With TASK, we obtain for an O vacancy with added N near the interface of amorphous HfO2 on amorphous InGa3Zn2O8 (0.7 Å into the amorphous InGa3Zn2O8 from interface 1) (remark: one site in one model; includes a wider rearrangement of the stack; an unsure charge correction; the same calculation in HSE06 missed its lab check) a (+5/+3) charge transition level above the VBM of amorphous InGa3Zn2O8 of 1.71 eV.
With r2SCAN, we obtain for Zn_Al defect near the interface between amorphous Al2O3 and the amorphous InGa3Zn2O8 beneath it (5.2 Å from interface 1 in a-Al2O3, coordinated by 6 O) (remark: one site in one model; the glass itself may hold the carrier; the same calculation in HSE06 missed its lab check) a (0/-1) charge transition level above the VBM of amorphous InGa3Zn2O8 of 0.79 eV.